Formula  Case  Theory  Remark  Result
non-crystalline Ga-Zn oxide of metal composition Ga:Zn = 1:2  O atom (bonded to 1 Ga and 3 Zn; 2.64 Å from the defect) at interstitial H (charge +1; as a hydroxyl; nearest metals Ga at 2.2 Å, Ga at 2.4 Å, Zn at 2.5 Å, Zn at 2.7 Å and Zn at 2.9 Å)  HSE06 on r2SCAN geometries  such values missed their lab check; a learned potential made the glass  C_Q (e²qQ/h) of ¹⁷O -3.27 MHz
hydroxylated anatase TiO2(001) slab with 4.7 terminally bound OH per nm² of surface  C atom (in C7H18NSi, which has no bond to the surface; bonded to 2 H, N and C; one of 2 alike) of reacted trimethyl(pyrrolidino)silane (turned into C7H18NSi (with H from the slab, with no bond to the surface)), coverage 0.78 per nm²  HSE06 ΔSCF on r2SCAN+rVV10 geometries  its lab check passed, but had no case like this; the real surface's full reconstruction is left out; other products may be lower  C 1s core ionization energy (relative to the vacuum level of the surface with no adsorbate, calibrated using one experimental peak) 292.09 eV